Task: estimate the PBEsol on HSE06 geometries result for substitutional Os on the Ti site (Os_Ti) in tetragonal strontium titanate [I4/mcm, No. 140] (charge +1, spin 3/2, about C1 symmetry, nucleus: O with 1 Os at 1.95 Å, 1 Ti at 2.00 Å and 2 Sr at 2.69 to 2.78 Å, 1.95 Å from the atom with the most spin) (remark: some of the distortion may be the host's own).
Answer: isotropic ¹⁷O hyperfine coupling a -0.08 MHz, axial ¹⁷O hyperfine coupling b (A∥ = a + 2b) 3.27 MHz, quadrupole coupling eQVzz/h of ¹⁷O -3.34 MHz and net spin on the atom (in its Voronoi cell) 0.143 electrons

Task: estimate the HSE06 on r2SCAN geometries result for a Zn atom (bonded to 5 O; 3.52 Å from the defect) at an O vacancy with one H 4.2 Å away (charge -1; as H on metal; the missing O was bonded to 4 Zn; the metals nearest to the vacant site are Zn at 1.5 Å, Zn at 1.7 Å, In at 2.1 Å, Zn at 2.7 Å and Zn at 3.3 Å) in amorphous indium gallium zinc oxide with an atomic ratio of In:Ga:Zn = 1:1:4 (remark: such values missed their lab check; a learned potential made the glass; it may ionize in a larger cell; metals trap two of the electrons, and in HSE06 such forms are almost never as stable as charge +1).
Answer: quadrupole coupling C_Q of ⁶⁷Zn -8.9 MHz

Task: estimate the PBE0-D3(BJ) on r2SCAN+rVV10 geometries result for the reaction Si-O + CH3OH → Si-OCH3 + H-O of one molecule with one Si-O bond in amorphous La2Si2O7 (at one 1.62 Å bond picked for a low transition state, with the attacked Si bonded to 4 O, and the leaving O to 1 Si and 2 La at angles of 85° and 125° to the bond) (remark: barely checked against measurements; a learned potential made the glass; other bonds change too; probably about 0.2 eV too low, to judge by coupled cluster on molecules; the search is unsure in glasses with a metal).
Answer: transition-state energy (relative to the free gas and the empty glass) 0.08 eV

Q: What does PBEsol on HSE06 geometries give for B on Al's site next to interstitial N in wurtzite AlN [P63mc] (charge 0, spin 1/2, about Cs symmetry, nucleus: B with 4 N at 1.51 to 1.64 Å, part of the defect, 1.51 Å from the atom with the most spin)?
A: The isotropic ¹¹B hyperfine coupling a is -13.8 MHz, the axial ¹¹B hyperfine coupling b (A∥ = a + 2b) is 2.30 MHz, the quadrupole coupling eQVzz/h of ¹¹B is -0.50 MHz and the net spin on the atom (in its Voronoi cell) is 0.002 electrons.

Q: What does HISS give for a substitutional In dopant complexed with a substitutional Ge dopant (In_Si–Ge_Si) in Si (silicon) (net spin 1 μB at charge 0 and 0 μB at charge -1) (remark: this method missed its lab check)?
A: The transition level above valence band (0/-1) is 0.26 eV and the transition level below conduction band (0/-1) is 1.15 eV.

Task: estimate the HSE06 ΔSCF result for a Si atom (bonded to 2 Si at 2.37 to 2.49 Å and 1 Ge at 2.44 Å; 1.9 Å from the defect's centre; 3.6 Å into the Si0.5Ge0.5 from the interface) at a Si vacancy (charge -2; 4.9 Å into the Si0.5Ge0.5 from the interface) in a stack of pseudomorphic Si0.5Ge0.5 on Si(001) (remark: atoms' shifts narrowly missed their lab check; one small model of the interface; the frozen core made Si's shifts 12% too large in test molecules).
Answer: core-level Si 2p binding-energy shift (relative to the mean line inside the Si0.5Ge0.5 without the defect) -0.32 eV

Task: estimate the DFT (r2SCAN) result for the H interstitial complexed with substitutional W on the Hf site (H_i–W_Hf) in HfZrO4 (HZO) [Pc, No. 7] (net spin 2 μB at charge -1 and 1 μB at charge -2, in a metastable form at charge -1) (remark: such energies were too low in their lab check).
Answer: vertical photoionization energy (electron release from charge -2) 1.87 eV

Task: estimate the rev-vdW-DF2 result for H atom on the mixed Al/Co-terminated CoAl(110) surface bearing 6.6 AlCl/nm² (0.91 nm² cell).
Answer: net Bader charge on the adsorbate -0.38 e, work function change on adsorption -0.05 eV and highest harmonic wavenumber of the adsorbate 1226 cm-1

Q: What does r2SCAN with HSE06 band edges give for interstitial Pd in MgZn7Se8 [F-43m] (an ordered alloy) (remark: a lower state may be missing; less sure for a partly filled d or f shell; a charge may not be stable; the host's gap may be too narrow)?
A: The transition level above valence band (+2/+1) is 0.17 eV and the transition level below conduction band (+2/+1) is 2.32 eV.

Q: What does hybrid DFT (HSE06) give for the H interstitial complexed with substitutional S on the O site (H_i–S_O) in α-quartz silica [P3_221, No. 154] (net spin 0 μB at charge +1 and 1 μB at charge 0, in a metastable form at charge 0) (remark: one charge is never the lowest (negative U))?
A: The mass-weighted displacement ΔQ between the charge states (+1/0) is 2.46 amu^½ Å and the largest displacement of an atom between the charge states (+1/0) is 1.41 Å.

Task: estimate the r2SCAN on HSE06 geometries result for Ti on Zr's site next to interstitial O in monoclinic ZrO2 [P21/c] (charge -1, spin 1/2, about C1 symmetry, nucleus: O with 3 Zr at 2.05 to 2.18 Å, 2.53 Å from the atom with the most spin) (remark: this charge is never the stable one; the sign means little, as η is near 1).
Answer: quadrupole coupling eQVzz/h of ¹⁷O -0.78 MHz

Task: estimate the HSE06//r2SCAN+rVV10 result for initially pristine α-Al2O3(1-102) with HF adsorbed at 12.3 nm⁻² (1.22 nm² cell) (remark: a rebuilt layer, which a real surface needn't reach).
Answer: shift of the vacuum level from the unmodified surface (against the potential deep in the slab) 1.41 eV